Calculated properties

When TiSi2 in Fddd (with a the shortest axis and c the longest) is calculated with r2SCAN + defect scattering theory (remark: not checked against measurements), the residual resistivity per at.% excess Ti in the dilute limit, with Ti_Si antisite defects is 26.7 uOhm cm and the residual resistivity per at.% excess Si in the dilute limit, with Si_Ti antisite defects is 22.5 uOhm cm.